| crystal | symmetry | case | method | remark | result |
|---|---|---|---|---|---|
| the reaction Ni(CH2CHCH2)2* → Ni(CH2CHCH2)* + CH2CHCH2* on Al/Ni-terminated NiAl(110) precovered with 5.3 C2H5 per nm² | - | 0.94 nm² cell | rev-vdW-DF2 | the layer has a lower arrangement that the search missed; the layer rearranges into a higher form than its reference, and a lower one may exist | length of the breaking Ni-C bond in the transition state 2.60 Å; magnitude of the imaginary vibrational wavenumber at the saddle point, slab kept rigid 76 cm⁻¹; Bader charge on the adsorbate in the transition state (net) -1.07 e; ZPVE correction to the forward barrier height -0.03 eV |
| α-Al2O3 | R-3c | Tc on Al's site, net spin 2 μB at charge +2 and 3 μB at charge +1 | HISS | such values missed their lab check | 0 K emission peak width (FWHM) for capture of a CBM electron by the +2 charge state 0.81 eV |
| bilayer of GaSe-type GaInSe2 (Se-In-Ga-Se from the bottom) on GaSe-type GaInSe2 (Se-Ga-In-Se from the bottom) sliding from AbbA BaaB to AbbA CbbC stacking | - | sites lettered from the bottom, anions in capitals | rev-vdW-DF2 | not checked against measurements; sensitive to the choice of valence shells | interlayer binding energy (in AbbA CbbC stacking) 15.99 meV/Å²; sliding barrier out of AbbA CbbC stacking 16.23 meV per unit cell; sliding barrier per area (out of AbbA CbbC stacking) 1.230 meV/Å²; sliding barrier height leaving AbbA BaaB stacking 14.54 meV per unit cell; peak interlayer shear stress (out of AbbA CbbC stacking) 282 MPa |
| Si$_{0.5}$Ge$_{0.5}$(100)-(2×1) surface, each dimer atom capped by one Cl | - | etch step (*Si)GeCl3 + Cl(g) → *Si• + GeCl4(g) (Cl• breaking the last Ge-Si back bond, from the Ge side; once the site has reacted with 2 Cl2), at a site where one Ge atom starts bonded to Cl at 2.17, Cl at 2.17, Cl at 2.17, Si at 2.52 Å, 1.22 nm² cell | rev-vdW-DF2//r²SCAN+rVV10 | not checked against measurements; includes the strain of a crowded layer; its electronic state is in doubt; one random arrangement of the alloy | desorption energy (E$_{des}$) of the gas-phase product 0.31 eV |
| aqueous cleavage of the Si-O bond of Si-OH at a corner of the cage Si4O6, whose other corners bear H (a cluster model of SiO2) by water | - | 3 further explicit waters, in pure water, associative path | ωB97M-V/SMD//B3LYP-D4 | this method missed its lab check | ΔG‡(25 °C, largest rise from reactants or any earlier minimum) 49.2 kJ mol⁻¹; base-10 logarithm of the per-bond Eyring rate (s⁻¹) in neat water at 25 °C 4.2 |
| wurtzite AlN | - | O-Li pair (O$_{\mathrm{N}}$–Li$_{\mathrm{Al}}$), charge 0, spin 1/2, about Cs symmetry, nucleus: Al with 4 N at 1.87 to 1.91 Å, 1.89 Å from the atom with the most spin, mean of 2 alike | HSE06 | the isotropic part lacks core polarization | aluminum-27 A-tensor principal value closest to zero -24.7 MHz; ²⁷Al principal hyperfine constant A$_{ii}$ (middle in magnitude) -27.2 MHz; largest-magnitude principal value of the ²⁷Al hyperfine tensor -28.1 MHz |
| layered hexagonal (held flat) GaN with Be on 12.5% of the cation sites and Si on 12.5% of the cation sites | - | stress-free, one quasi-random Ga36Be6Si6N48 cell | r²SCAN+rVV10 | not checked against measurements | cell length a 3.211 Å; lattice parameter c 4.687 Å |
| V_O near the SiO$_{2}$/Si(001) interface, model 3 | - | 5.7 Å into the amorphous SiO2 from interface 1, total charge 0, reaction: Si-Si + H2O → Si-OH + H-Si | HSE06 | one path at one site in one model; not checked against measurements | forward reaction barrier 1.24 eV; back-reaction barrier, E$_{b}$,rev 3.11 eV; reaction energy ΔE$_{r}$ (E$_{FS}$ − E$_{IS}$) -1.87 eV |
| hexagonal Ta$_{2}$AlC | P6$_{3}$/mmc, no. 194 | Fe diffusion via vacancies, on Al's site, paired with a vacancy of Al | optB86b-vdW on r²SCAN geometries | the same calculation in r2SCAN missed its lab check | Q at fixed vacancy concentration 0.90 eV |
| oxygen vacancy (V_O) in low-density amorphous InGaZnO$_{4}$ (ρ = 5.24 g/cm³) | - | 168-atom sample no. 6 | DD-PBE0 + transition-state theory with r²SCAN prefactors | a learned potential made the glass; not checked against measurements; corrected for the glass's own relaxation | log10 D (cm²/s) at 100 °C, q = +2 -25.9; log10 D (cm²/s) at 200 °C, q = +2 -20.3 |
| an O vacancy in amorphous In-Ga-Sn-Zn oxide (In:Ga:Sn:Zn = 2:1:1:2) | - | Fermi level at the conduction band minimum, against ½O2 | HISS | a learned potential made the glass; not checked against measurements; some of its traps are shallow in r2SCAN, and may ionise in a larger cell | SD of E$_{form}$ over sites (charge state 0) 0.47 eV |
| H diffusion in bulk Rh | - | - | rev-vdW-DF2 | the same calculation in r2SCAN missed its lab check | overall diffusion activation energy (migration plus any defect formation) 0.39 eV |
| polar orthorhombic (Pca21) ZrO$_{2}$ with Sr on 6.25% of the cation sites and Mo on 6.25% of the cation sites | - | stress-free, one quasi-random Zr28Sr2Mo2O64 cell | r²SCAN+rVV10 | - | mean Bader charge on Zr atoms 2.69 e |
| a-In–Ga–Zn–O with cation ratio In:Ga:Zn = 3:1:2 | - | O atom (bonded to 1 In, 1 Ga and 2 Zn; 2.88 Å from the defect) at an O vacancy holding two H (charge 0; as two H on metals; the missing O was bonded to 1 In and 2 Zn; nearest metals Zn at 2.0 Å, In at 2.0 Å, Zn at 2.3 Å, In at 3.2 Å and Ga at 3.5 Å) | LAK on r²SCAN geometries | such values missed their lab check; a learned potential made the glass | C_Q (e²qQ/h) of ¹⁷O 2.14 MHz |
| an extra Rh atom in densified amorphous SiO2 | - | charge +3, mean over cells' lowest sites | r2SCAN | this method missed its lab check; the glass is a bond-switching model | nearest-neighbour distance from Rh 1.96 Å |
| cubic IrAl | Pm$\bar{3}$m, no. 221 | Pd diffusion via vacancies, on Ir's site, paired with a vacancy of Ir | PBEsol on r²SCAN geometries | the same calculation in r2SCAN missed its lab check; an upper bound | Q at fixed vacancy concentration 4.71 eV |
| non-crystalline In-Zn oxide of metal composition In:Zn = 1:3 | - | H atom (neighbours Zn at 1.66 Å (which has 3 O), Zn at 1.67 Å (3 O); nearest O at 2.72 and 2.85 Å) at an O vacancy holding one H (charge 0; as H on metal; the missing O was bonded to 4 Zn; nearest metals Zn at 1.9 Å, Zn at 2.1 Å, Zn at 2.1 Å, Zn at 2.7 Å and Zn at 3.3 Å) | HSE06 on r²SCAN geometries | a learned potential made the glass; the structure isn't a minimum in HSE06; it may ionize in a larger cell; this form is never the stable one in HSE06 | s-channel spin population in the atom's projector augmented-wave sphere 0.002 electrons |
| the reaction TiF4(g) + 3/2 (CH3)3CNH2(g) → TiN(s) + CH3C(CH2)CH3(g) + 1/2 CH3C(CH3)NH(g) + 1/6 CH3CHCH2(g) + 4 HF(g) | - | - | RPBE//rev-vdW-DF2 | this method missed its lab check, putting depositions too far uphill | ΔE$_{rxn}$ (electronic) 4.39 eV; thermodynamic driving force as ΔG of reaction at 200 °C, each gas at 1 bar 2.01 eV; thermodynamic driving force as ΔG of reaction at 300 °C, each gas at 1 bar 1.58 eV; thermodynamic driving force as ΔG of reaction at 400 °C, each gas at 1 bar 1.13 eV |
| non-crystalline Ga-Zn oxide of metal composition Ga:Zn = 2:1 | - | Zn atom (bonded to 4 O; 3.41 Å from the defect) at an O vacancy holding one H (charge +1; as H on metal; the missing O was bonded to 2 Ga and 1 Zn; nearest metals Ga at 1.7 Å, Zn at 2.0 Å, Ga at 2.5 Å, Zn at 2.9 Å and Ga at 3.1 Å) | r2SCAN | such values missed their lab check; a learned potential made the glass; includes a lasting rearrangement of the glass | ⁶⁷Zn quadrupole coupling constant (C_Q) -21.0 MHz; quadrupolar asymmetry 0.46 |
| near-interfacial V_O defect with one H atom added, a-HfO$_{2}$ on a-Al$_{2}$O$_{3}$ | - | 5.0 Å into the amorphous Al2O3 from interface 1 | HSE06 | one site in one model; the defect moves or rebonds away from this site; an unsure charge correction; a lower structure may be missing; the passivant doesn't stay bonded at the defect; includes a wider rearrangement of the stack; its depth differs with its charge; not checked against measurements | dissociation energy for release of a free H atom, E$_{F}$ = E$_{VBM}$ of a-HfO$_{2}$ 5.29 eV; binding energy with respect to atomic H (positive = exothermic binding) at E$_{F}$ = E$_{V}$ + E$_{g}$/2 of amorphous HfO$_{2}$ 2.51 eV |
| amorphous Hf2Si2O5N2 | - | reaction Si-O + NH3 → Si-NH2 + H-O of one molecule with one Si-O bond, at one 1.65 Å bond picked as typical, with the attacked Si bonded to 2 O and 2 N, and the leaving O to 1 Si and 2 Hf at angles of 85° and 133° to the bond | r²SCAN on r²SCAN+rVV10 geometries | barely checked against measurements; a learned potential made the glass; other bonds change too; probably about 0.2 eV too low, to judge by coupled cluster on molecules; the search is unsure in glasses with a metal; the highest of 2 saddles; includes the molecule's move from another atom, where it may react more easily; a higher saddle may lie on the way | E$_{act}$ with respect to the molecule's most favorable state next to the bond 1.99 eV |
| gaseous AlCl(NEtMe) | - | name: chloro(ethylmethylamido)aluminium | binary-encounter-Bethe (BEB) theory on G0W0 levels//ωB97X-D3(BJ) | not checked against measurements | Maxwellian-averaged ionization rate coefficient at an electron temperature of 2 eV 6.8e-16 m³/s; Maxwellian-averaged ionization rate coefficient at an electron temperature of 3 eV 4.7e-15 m³/s; Maxwellian-averaged ionization rate coefficient at an electron temperature of 5 eV 2.8e-14 m³/s; Maxwellian-averaged ionization rate coefficient at an electron temperature of 10 eV 1.3e-13 m³/s |
| pristine Ta(110) | - | Cl atom (in AlCl2; bonded to Al) of the adsorbed product of the step AlCl3 → AlCl2* + Cl*, coverage 0.81 per nm² | PBEsol ΔSCF on r²SCAN+rVV10 geometries | not checked against measurements; the product may have lower forms; a charge-transfer final state, so the main line may lie higher | Cl 2p3/2 binding energy shift relative to Cl bonded to Al in gas-phase AlCl$_{3}$ (work function of the adsorbate-free surface added) -2.79 eV |
| Mo((CH$_{3}$)$_{3}$CN)2Cl$_{2}$* -> Mo((CH$_{3}$)$_{3}$CN)Cl$_{2}$* + (CH$_{3}$)$_{3}$CN* on Mo(110) with 6.8×10¹⁴ Cl cm⁻² preadsorbed | - | 1.75 nm² cell | harmonic transition-state theory on RPBE//rev-vdW-DF2 | a ligand has nearly left the adsorbed molecule; may be too fast, as any rise to the separated fragments isn't counted; the reactant is unbound in this method, so this means little | log₁₀ of the forward rate constant k$_{f}$ (s⁻¹) at 200 °C 1.7; log₁₀ of the forward rate constant k$_{f}$ (s⁻¹) at 300 °C 3.6; log₁₀ of the forward rate constant k$_{f}$ (s⁻¹) at 400 °C 4.9 |